Calculated properties

DFT-r2SCAN predicts that Nd4Al2O9 (P21/c) has a formation enthalpy of -3.57 eV per atom.
r2SCAN+SOC predicts that KLiHg2Br6 (R-3, no. 148) has a hole-band spin splitting of 0.00 meV, a valence-band spin-splitting coefficient α of 0.00 eV Å, a magnitude of the conduction-band spin splitting of 0.00 meV and a conduction-band spin-splitting coefficient α of 0.00 eV Å.
DFT-HSE06 gives TmAgSn (P-62m) (remark: 4f levels left out) a theoretical band gap of 0.00 eV.
r2SCAN+rVV10 shifted to the HSE06 gap gives Li2LaCeSe4 (P2/m, no. 10) a theoretical absorption threshold measured from the band-gap energy of 0.24 eV, an absorption threshold for vertical transitions at α = 10 μm⁻¹ of 4.39 eV, an α_direct at λ = 589 nm of 0.00 per μm and an ideal solar cell efficiency for a 0.5 μm thick absorber with direct absorption only of 7.8 %.